{"formula": "amorphous InGaZnO4 (cooled at 3 K/ps)", "case": "O atom (bonded to 3 Ga and 1 Zn; 2.73 Å from the defect) at interstitial H (charge -1; as H on metal; nearest metals Zn at 1.6 Å, Zn at 1.9 Å, In at 2.5 Å, Zn at 2.7 Å and In at 2.8 Å)", "xc": "LAK on r2SCAN geometries", "remark": "such values missed their lab check; a learned potential made the glass; usually not the lowest form at this charge; includes a lasting rearrangement of the glass", "¹⁷O C_Q [MHz]": -2.71}